compound; symmetry; theory; distance to the next valence band [eV]
Sm2SiAt2; R-3m; r2SCAN+rVV10; 0.00
strontium lutetium iridium oxide (Sr3LuIrO6); R-3c; DFT (r2SCAN); 0.05
strontium calcium telluride (SrCa2Te3); P-3m1; r2SCAN+rVV10; 0.00
Rb2KAsF6; Fm-3m; DFT (r2SCAN); 2.91